[vdW-DF3-opt1] In2NAs in R3m: cell volume per atom = 21 Å³/atom
[DFT-r2SCAN] PoGa2S4 in I4/m (remark: without LO-TO splitting): highest phonon wavenumber at q = 0 (without LO–TO splitting) = 402 cm-1
[DFT-r2SCAN] La4Ge2Br3Cl in Cm (remark: doubtful: it includes the strain energy of another functional's geometry): enthalpy of formation = -1.9 eV per atom
[vdW-DF-C09] Ca2Ni3Au in R-3m: enthalpy of formation = -0.3 eV per atom
[DFT (LDA)] ordered W0.5Mo0.5Ge2 in C2/m: D(E) averaged from about 0.2 eV below to about 0.2 eV above EF = 0.260 states/eV per atom
[DFT-PBEsol] WMoRu5Cu in Amm2, constrained to the WMoRu5Ag lattice: computed energy band gap = 0.0 eV
[HSE03] Sr2AlAsO6 in Fm-3m, uniaxial strain ε = +1% along [111]: computed energy band gap = 2.9 eV
[DFT-PBEsol] Ti3N2O3 in Cmcm: cell volume per atom = 11 Å³/atom